Compound; Symmetry; Method; Average distance from Se to its 2 nearest neighbors [Å]; Average distance from S to its 2 nearest neighbors [Å]
Al2P2Se5S; Cm; r2SCAN+D3(BJ); 2.408; 2.227